Simulation summary

HSE06 hybrid DFT run on La2AlO3N in I4mm finished: calculated E_g (direct) = 2.20 eV
HSE06 hybrid DFT run on CeGeO4 in I41/amd, No. 141 finished: calculated E_g (direct) = 3.33 eV
HSE06 hybrid DFT run on InSeBr in Pmmn, No. 59 finished: calculated E_g (direct) = 1.79 eV
HSE06 hybrid DFT run on Rb3GeS3 in C2/m, No. 12 finished: calculated E_g (direct) = 3.17 eV
HSE06 hybrid DFT run on Ag5VS4Cl2 in Amm2, No. 38 finished: calculated E_g (direct) = 1.22 eV
HSE06 hybrid DFT run on CaMn5As4 in C2/m, No. 12 finished: calculated E_g (direct) = 0.76 eV
r2SCAN meta-GGA run on LiSbTeO6 in P312, No. 149 finished: calculated E_g (direct) = 3.49 eV
HSE06 hybrid DFT run on CsCuZrSe3 in Cmcm finished: calculated E_g (direct) = 1.01 eV
HSE06 hybrid DFT run on RbCaSb in P4/nmm, No. 129 finished: calculated E_g (direct) = 2.27 eV, ρ_calc = 3.32 g/cm3, energy relative to competing phases = -94 meV atom⁻¹
r2SCAN+rVV10 run on TlPbLaCl6 in Imm2, No. 44 finished: calculated E_g (direct) = 3.58 eV
HSE06 hybrid DFT run on BiAl2Te2 in P-3m1, No. 164 finished: calculated E_g (direct) = 0.78 eV
HSE06 hybrid DFT run on PbP2N4 in Cm finished: calculated E_g (direct) = 3.72 eV, calculated band gap with SOC = 3.11 eV
HSE06 hybrid DFT run on LaZnPO in R-3m, No. 166 finished: calculated E_g (direct) = 1.95 eV [measured: LaZnPO (P4/nmm): band gap = 1.5 eV (approximate)]
r2SCAN+U run on scheelite-type LiYMo2O8 in I-4, No. 82 finished: calculated E_g (direct) = 3.62 eV
HSE06 hybrid DFT run on Zn2MoO4Br2 in C2, No. 5 finished: calculated E_g (direct) = 5.00 eV
HSE06 hybrid DFT run on PbPtF8 in P-1, No. 2 finished: calculated E_g (direct) = 3.58 eV